When O interstitial close to the Si(110)/SiO₂ interface (9.3 Å into the Si from interface 1, bonded to 2 Si at charge 0) is calculated with DFT-HSE06 (remark: one site in one model), the total spin magnetisation in charge state 0 is 0.00 μ_B, the minimum bond length at the O atom (O–Si bond), charge state 0 is 1.614 Å and the IAO partial charge on O (charge state 0) is -0.92 e. We ran DFT-HSE06 on the N_Si defect near the polar-face SiO₂/4H-SiC interface (0.6 Å into the 4H-SiC from interface 2, the C face, (000-1), of 4H-SiC against SiO2, at a site bonded to 4 C) (remark: one site in one model) and found that its total spin magnetisation in charge state +1 is 0.00 μ_B, its minimum bond length at the N atom (N–Si bond), charge state +1 is 1.751 Å and its IAO partial charge on N (charge state +1) is -1.07 e. We ran DFT-HSE06 on C_O-H complex near the a-HfO₂/a-InGaZnO₄ interface (6.1 Å into the amorphous InGaZnO4 from interface 1) (remark: one site in one model; the passivant doesn't stay bonded at the defect) and found that its total spin magnetisation in charge state +5 is 0.00 μ_B.